crystal; symmetry; case; theory; remark; E_f [eV]
rhombohedral Mg2VIn3S8; R-3m; neutral Cu at an interstitial site (Cu(i)), 28-atom cell, chemical potentials of the pure elements; PBEsol; -; 0.30
orthorhombic Sn4SiGe3; Pmm2; neutral vacant Ge site (Va(Ge)) (next to 2 Ge and 2 Sn), 32-atom cell, chemical potentials of the pure elements; r2SCAN; -; 1.08
monoclinic SrCa3Sn4O12; Pm; neutral vacant O site (Va(O)) (site 8 of 8), 40-atom cell, chemical potentials of the pure elements; r2SCAN+D3(BJ)-ATM; -; 4.92
LiSrZnF6; P312; neutral F vacancy, 27-atom cell, from the pure elements; r2SCAN; -; 0.45
trigonal Be2Zn4SSe5; P3m1; neutral Se-on-S antisite defect (Se(S)), 48-atom cell, chemical potentials of the pure elements; PET-MAD-S 1.6 (machine-learned potential); -; 0.44
AgTlSnF6; P312; neutral Li interstitial, 27-atom cell, from the pure elements; HSE06; doubtful: it includes the strain energy of another functional's geometry; -1.50
orthorhombic Pt3Ni2CuAl6; Cmmm; neutral vacant Al site (Va(Al)) (next to 6 Al, 4 Ni and 4 Pt), 24-atom cell, chemical potentials of the pure elements; optB86b-vdW; doubtful: it includes the strain energy of another functional's geometry; 1.76
orthorhombic Sc4Ga3Si; Pmm2; neutral vacant Si site (Va(Si)), 32-atom cell, chemical potentials of the pure elements; mBEEF; doubtful: it includes the strain energy of another functional's geometry; 2.61